DFT results

hexagonal Mo2Ga2C (0001) in P6_3/mmc was studied in r2SCAN meta-GGA, where its surface energy equals 1.85 J/m2.

orthorhombic Si20BC18N (100) in Pmm2 was studied in r2SCAN meta-GGA, where its surface energy equals 3.16 J/m2.

triclinic HgIn6Te4 (110) in P-1 was studied in r2SCAN+rVV10, where its surface energy equals 0.40 J/m2.

The (113) surface of MoBeSi in Fdd2 was studied in DFT (PBEsol), where its surface energy equals 2.35 J/m2.

The (20-21) surface of PtGa in P6/mmm was studied in r2SCAN meta-GGA, where its surface energy equals 1.28 J/m2.

When Al2O3 (phase not stated) is measured, the mean surface energy is 0.9 J/m². Within r2SCAN meta-GGA, the (11-20) surface of Al2O3 in R3m is found to have a surface energy of 1.69 J/m2.

Within r2SCAN meta-GGA, the (001) face of monoclinic HfW2O8 (hafnium tungstate) in C2/c is found to have a surface energy of 0.28 J/m2.

Within r2SCAN meta-GGA, hexagonal Ni2SbTe2 (0001) in P6_3/mmc (non-spin-polarized) is found to have a surface energy of 0.07 J/m2.

The (331) surface of Ir2Si in Fm-3m was studied in r2SCAN meta-GGA, where its surface energy equals 2.33 J/m2.

Within r2SCAN+rVV10, trigonal BaSn2S2 (01-12) in P-3m1 is found to have a surface energy of 0.53 J/m2.

cubic FeHfTe (111) in F-43m (non-spin-polarized) was studied in r2SCAN meta-GGA (remark: may be polar), where its surface energy equals 1.55 J/m2.

Within r2SCAN meta-GGA, the (210) surface of La8Ga2Ti2O19 in Pm is found to have a surface energy of 0.67 J/m2.

Within r2SCAN meta-GGA, stannite CuZn2GaSe4 (001) is found to have a surface energy of 0.57 J/m2.

Within r2SCAN meta-GGA, the (210) surface of AgScO2 in Pna21 (remark: perhaps lowered by a distortion) is found to have a surface energy of 0.97 J/m2.

Within r2SCAN meta-GGA, monoclinic SmAcBe2O5 (021) in Cc is found to have a surface energy of 1.23 J/m2.

Within r2SCAN+rVV10, orthorhombic MgBeF4 (112) in Cmcm is found to have a surface energy of 0.65 J/m2.